Simulation summary

Calculations on S diffusion along the (10-13)[1-210] symmetric tilt grain boundary in hcp Ru with DFT-PBEsol (remark: the same calculation in r2SCAN missed its lab check) yield an E_seg relative to the most stable bulk Ru site (negative = bound) of -1.35 eV.